DFT results

r²SCAN+rVV10 with HSE06 band edges gives the point defect Sb_Al in ordered Ga0.5Al0.5Sb (I-42d) (remark: further charges may be stable) a charge-state transition level (2+/+) referenced to the VBM of 0.36 eV, a charge-state transition level (2+/+) under the CBM of 1.05 eV, a charge-state transition level (+/0) referenced to the VBM of 0.84 eV, a charge-state transition level (+/0) under the CBM of 0.58 eV, a charge-state transition level (0/2−) referenced to the VBM of 1.26 eV and a charge-state transition level (0/2−) under the CBM of 0.15 eV.
r²SCAN predicts that the (100) orthorhombic perovskite CaO3Ru surface (outermost layer 2 O, subsurface Ca) has a Ru magnetic moment (topmost sites, within atomic spheres) of 1.09 μ_B.
r²SCAN predicts that the (101) Ni2Pr2Sn surface (Immm) (outermost layer a half layer of Ni, subsurface Pr) has an outward displacement of the outermost Ni atoms relative to the slab centre of -0.41 angstrom.
r²SCAN+rVV10 with HSE06 band edges predicts that As on Ga's site in Ga4SbAs3 (P-43m) (in the growth that favours it most) (remark: further charges may be stable) has an E_form (EF at midgap) of 2.12 eV.
r²SCAN gives the (100) Al10CaCr2 surface (P4/nmm) (outermost layer a half layer of Al, subsurface 4 Al, CrAl, CrAl, 4 Al, 4 Al, Ca2Cr2Al2, 4 Al, 4 Al, CrAl, CrAl, 4 Al, 4 Al and Ca2Cr2Al2) a work function of 4.18 eV.
r²SCAN predicts that a self-trapped hole polaron in BaHI3O9 (P2_1/c) has an EST of 0.67 eV, a level position above the VBM of 2.23 eV and a structural distortion energy ΔE_dist of 1.56 eV.
r²SCAN gives the (100) surface of LaPt2Si2 (P4/nmm) (ending in LaPt2Si2 over LaPt2Si2) an outward displacement of the outermost La atoms relative to the slab centre of -0.03 angstrom.
r²SCAN+U predicts that the (10-10) InMnO3 surface (P6_3/mmc) (outermost layer MnO2, subsurface In2O2, from the bulk band edges) has an ionisation energy of 4.86 eV.
r²SCAN with HSE06 band edges gives interstitial Sr in SrAl2S4 (Fddd) (remark: further charges may be stable) a spectral width of the emission at T = 300 K (h⁺ capture, initial q = +1) of 0.33 eV.
r²SCAN predicts that the (110) Ba6Fe8S15 surface (I4/m) (outermost layer Ba2S, subsurface S and, on the other side, outermost layer S, subsurface Ba) has a mean specific surface energy of 0.56 J m-2 and an average isotropic surface stress (positive = tensile) of 0.0 N/m.
r²SCAN with HSE06 band edges predicts that the point defect Br_i in BrF3RbSb (P-1) has a PL band width W(300 K) for electron capture by the 0 state of 0.61 eV.
r²SCAN with HSE06 band edges predicts that the point defect As_Si in α-N4Si3 (P31c) (site 6c at 0.08 0.51 0, in the growth that favours it most) (remark: further charges may be stable) has an E_form (EF at midgap) of 3.94 eV.
HSE06 predicts that a random alloy of Gd0.25La1.75Sn2O7 (Fd-3m) has a theoretical band gap of 4.42 eV.
r²SCAN+rVV10 with HSE06 band edges gives Cu on Zn's site in AgCuZnSiTe4 (I-4) (in the growth that favours it most) an E_form (EF at midgap) of -0.14 eV.
r²SCAN with HSE06 band edges gives the point defect Ta_i in 4H-CSi (P6_3mc) (in the growth that favours it most) an E_form (EF at midgap) of 10.61 eV.
DD-RSH-CAM predicts that the point defect F_O in cerussite (CO3Pb) (Pnma) (site 8d at 0.09 0.04 0.82) has a charge-state transition level (+/−) referenced to the VBM of 4.22 eV and a charge-state transition level (+/−) under the CBM of 1.69 eV.